{"formula": "Sn₄GeSbI", "sg": "Fdd2", "case": "(012) surface", "xc": "DFT (r2SCAN)", "E_surf [J m⁻²]": 0.25}
{"formula": "Nb₄Ga₄Sr₇BaO₂₄", "sg": "P3m1", "case": "(101̄0) surface", "xc": "DFT (r2SCAN)", "E_surf [J m⁻²]": 1.20}
{"formula": "GaIrSi₆", "sg": "R3̄", "case": "(123̄2) surface", "xc": "DFT (r2SCAN)", "E_surf [J m⁻²]": 1.32}
{"formula": "SnCa₂O₄", "sg": "Pmc2₁", "case": "(021) surface", "xc": "DFT (r2SCAN)", "E_surf [J m⁻²]": 1.44}
{"formula": "K2NiO3", "sg": "Cmcm", "case": "(112) surface, no spin", "xc": "r2SCAN+U", "E_surf [J m⁻²]": 1.20}
{"formula": "CoGa4", "sg": "R-3m", "case": "(01-12) surface, no spin", "xc": "DFT (r2SCAN)", "E_surf [J m⁻²]": 1.06}
{"formula": "V₂S₅", "sg": "Fdd2", "case": "(110) surface", "xc": "DFT (r2SCAN)", "remark": "perhaps lowered by a distortion", "E_surf [J m⁻²]": 0.09}
{"formula": "Nb₇Sr₆O₂₁", "sg": "R3̄", "case": "(404̄1) surface", "xc": "r2SCAN+rVV10", "E_surf [J m⁻²]": 1.56}